Calculated properties

formula, space group, theory, volume per atom [Å^3/atom]
TiSnGe2O8, Imm2, DFT (PBEsol), 10
Sn3Ge4C, P3m1, r2SCAN meta-GGA, 24